Computed values

[harmonic transition-state theory on RPBE//rev-vdW-DF2] reaction Ru(dmpd)2* → Ru(dmpd)* + dmpd* on Ru(0001), dmpd: 2,4-dimethylpentadienyl (remark: the path may rise further; only an estimate, as no saddle converged): log10 of the reverse rate constant in s⁻¹ at 300 °C, per site at unit coverages = -9.0, reactive sticking coefficient at 300 °C (log10) = -15.7
[harmonic transition-state theory on optB88-vdW//rev-vdW-DF2] elementary step O3* → O2* + O* on PF3-covered Ir(111) with 2.9 preadsorbed PF3 per nm², 1.03 nm² cell (remark: the same calculation in rev-vdW-DF2 missed its lab check on clean surfaces' barriers; no saddle, as the path falls straight to the products): log10 of the reverse rate constant in s⁻¹ at 300 °C, per site at unit coverages = -4.7, log10 γ (reaction probability per gas-phase collision with the surface, no blocking by the layer, 300 °C) = 0.0
[harmonic transition-state theory on optB88-vdW//rev-vdW-DF2] elementary step SiIN(C(CH3)(NCH(CH3)2))(CH(CH3)2)(ads) → SiN(C(CH3)(NCH(CH3)2))(CH(CH3)2)(ads) + I(ads) on NiSi(010) with Ni/Si termination, indexed with axes b < a < c (remark: the same calculation in rev-vdW-DF2 missed its lab check on barriers; the surface itself rearranges): log10 of the reverse rate constant in s⁻¹ at 300 °C, per site at unit coverages = 7.3